First-principles data

Si: silicon with 1 Li and 1 H added, and 1 Si removed, in charge state −2, structure 27f4e6 was studied in PBEsol, where its energy relative to the starting structure equals -0.64 eV.
MoS2: monolayer MoS2 with 2 Ni and 1 Re added, and 1 Mo and 1 S removed, structure 02c305 was studied in PBEsol, where its energy relative to the starting structure equals -0.20 eV.
SiC: 4H-SiC with 3 N added and 1 C removed, structure a655fa was studied in PBEsol, where its energy relative to the starting structure equals -1.18 eV.
Within PBEsol, HfO2: monoclinic HfO2 with 1 F and 2 H added, and 1 O removed, in charge state +1, structure 2c8da3 is found to have an energy relative to the starting structure of 0.29 eV.